Calculated properties

We ran r2SCAN meta-GGA on the (112) surface of CaZn11 (I41/amd) and found that its surface energy is 1.18 J m⁻².
When AlZn2CuS4 (I-42m, tetragonal) is calculated with r2SCAN+rVV10, the crystal elongation from the Wulff construction is 1.08, the flatness of the equilibrium crystal shape is 1, the area fraction of the dominant facet family in the Wulff shape is 44 %, the Wulff-averaged surface energy is 0.787 J m⁻², the formation energy of a 5-nanometer particle is -0.858 eV/atom and the equilibrium morphology sphericity is 0.93.